{"formula": "one Hf atom on free-standing monolayer 1T-TiS2 with one S vacancy in the upper face", "case": "at the transition state for passing through", "xc": "r2SCAN+rVV10", "atom height above the monolayer mid-plane [Å]": 0.57, "Hf Bader charge [e]": 1.86, "Hirshfeld moment on Hf [Bohr magnetons]": 0.01, "total magnetization [Bohr magnetons]": 4, "distance of closest approach between Hf and S atoms [Å]": 2.42, "distance of closest approach between Hf and Ti atoms [Å]": 2.67}
{"formula": "individual Cd atom on a free-standing 1H-WS2 membrane with a defect cut from its upper face by removing one W and three S atoms bonded to it", "case": "adsorbed state for incidence from below", "xc": "r2SCAN+rVV10", "remark": "this method missed its lab check", "atom height above the monolayer mid-plane [Å]": -2.08}
{"formula": "individual Fe atom on a free-standing 1H-MoSe2 membrane with a defect cut from its upper face by removing one Mo and three Se atoms bonded to it", "case": "landing site when arriving from above", "xc": "r2SCAN+rVV10", "remark": "this method missed its lab check", "atom height above the monolayer mid-plane [Å]": 0.21}
{"formula": "lone cadmium atom on a free-standing one-layer 1T-PtS2 membrane with one missing S atom in the top face", "case": "adsorbed state for incidence from below", "xc": "r2SCAN+rVV10", "remark": "this method missed its lab check", "atom height above the monolayer mid-plane [Å]": -3.25}
{"formula": "one scandium atom on free-standing monolayer 1H-WS2 with oxygen in place of one sulfur of the upper face", "case": "TS for passing through the sheet", "xc": "r2SCAN+rVV10", "atom height above the monolayer mid-plane [Å]": -0.51, "Sc Bader charge [e]": 1.55, "Hirshfeld moment on Sc [Bohr magnetons]": 0.23, "total magnetization [Bohr magnetons]": 1, "distance of closest approach between Sc and O atoms [Å]": 1.97, "distance of closest approach between Sc and S atoms [Å]": 2.30}
{"formula": "one zirconium atom on free-standing monolayer 1H-MoSe2 with oxygen in place of one selenium of the upper face", "case": "TS for passing through the sheet", "xc": "r2SCAN+rVV10", "remark": "the top is a crossing of two electronic states; the highest hop lies on one face, not in the crossing", "atom height above the monolayer mid-plane [Å]": -3.22, "Zr Bader charge [e]": 1.25, "Hirshfeld moment on Zr [Bohr magnetons]": 1.43, "total magnetization [Bohr magnetons]": 2, "distance of closest approach between Zr and Se atoms [Å]": 2.52, "distance of closest approach between Zr and Mo atoms [Å]": 3.26}
{"formula": "single Se atom on free-standing 1H-MoS2 (monolayer), O_S substitutional defect on the upper face", "case": "at the saddle point for passage through the sheet", "xc": "r2SCAN+rVV10", "remark": "bonds of the sheet break open; new bonds form within the sheet", "elevation above the sheet's mid-plane [Å]": 0.23, "Bader charge q on the Se atom [e]": 0.03, "Se magnetic moment integrated in the PAW sphere [Bohr magnetons]": 0.00, "shortest guest–sheet Se–S distance [Å]": 2.27, "shortest guest–sheet Se–Mo distance [Å]": 2.39, "displacement of the most displaced sheet atom [Å]": 1.59}
{"formula": "lone niobium atom on a free-standing one-layer 1T-HfS2 membrane with one missing S atom in the top face", "case": "adsorbed state for incidence from below", "xc": "r2SCAN+rVV10", "remark": "this method missed its lab check", "atom height above the monolayer mid-plane [Å]": -2.10}
{"formula": "one Sr atom on free-standing monolayer 1H-WS2 with two neighbouring S vacancies in the upper face", "case": "where it lands from below", "xc": "r2SCAN+rVV10", "remark": "this method missed its lab check", "atom height above the monolayer mid-plane [Å]": -2.74}